r²SCAN predicts that a neutral O vacancy (V_O) in monoclinic Lu2MoO6 (C2/c) has a change in total supercell magnetisation on introducing a vacancy of 2 Bohr magnetons.
r²SCAN gives tetragonal AgCuAl2Te4(1 0 2) (I-4) a surface formation energy of 0.39 J/m^2.
r2SCAN+rVV10 predicts that hexagonal Sc2O2Se (P6_3/mmc) has an atomic volume of 14.2 Å³/atom.
r²SCAN gives monoclinic Sc2Hf3N6 (C2/m) an E_f of -1.95 eV/atom.
r2SCAN+rVV10 predicts that ilmenite-type ZnGeO3 has a ρ_calc of 6.30 g/cm3, a ΔE vs. competing phases of 13 meV atom⁻¹ and a cohesion energy of 4.65 eV/atom.
r2SCAN+rVV10 gives trigonal Mg9W4Mo4(OH)2N16 (P-3m1) an atomic volume of 9.3 Å³/atom.
r²SCAN predicts that fluorite-type LaH2 (Fm-3m) has a net magnetization of 0.00 μB/atom.
r²SCAN gives Pt2SnSb (P21/m) a ρ_calc of 13.22 g/cm3, a ΔE vs. competing phases of 130 meV atom⁻¹, a cohesion energy of 4.69 eV/atom and a DOS at the Fermi level of 0.32 per eV per atom.
DFT-LDA gives tetragonal TiAl2Ge (I-4m2) a net magnetization of 0.00 μB/atom.
r²SCAN predicts that cubic PbO (P-43m) has a net magnetization of 0.00 μB/atom.
r²SCAN predicts that orthorhombic RbMnZnAs2(0 0 1) (Pnma) has a surface formation energy of 0.37 J/m^2.
HSE predicts that Sc2HfO5 (Cmcm) has a computed energy band gap of 6.60 eV.
r²SCAN predicts that tetragonal Li2CuGeS4(1 0 1) (I-42m) has a surface formation energy of 0.30 J/m^2.
r2SCAN+rVV10 predicts that cubic Mg30SnTe32 (P-43m) has an E_f of -0.95 eV/atom.
DD-r2SCANH predicts that orthorhombic RaSmCdPSe2 (Pnma) (remark: 4f levels left out) has a computed energy band gap of 2.28 eV.
GGA-PBEsol predicts that trigonal Re2B3 (P-3m1) has an atomic volume of 9.5 Å³/atom.
r²SCAN gives trigonal Mg4Au2O3 (P-3m1) an incompressibility of 133 GPa.
r²SCAN gives KGdSnO4 (P-421m) a computed energy band gap of 2.76 eV.
r²SCAN predicts that monoclinic GaZr4Sn3Te2Se2 (Pm) has an atomic volume of 22.9 Å³/atom.
r²SCAN predicts that rhombohedral Li4MgN2 (R-3m) has a ρ_calc of 1.77 g/cm3 and a cohesion energy of 2.95 eV/atom.
r2SCAN+rVV10 gives orthorhombic Ba2CaCu2Si2 (Immm) a shear modulus of elasticity of 19 GPa and a modulus of elasticity in tension of 48 GPa.
r²SCAN predicts that monoclinic Mg4Zn7O11 (Cc) has a net magnetization of 0.00 μB/atom.
r²SCAN predicts that monoclinic Ir2Al (P2/m) has an atomic volume of 13.9 Å³/atom.
r²SCAN gives rhombohedral TlAgF2 (R-3m) a shear modulus of elasticity of 8 GPa and a modulus of elasticity in tension of 23 GPa.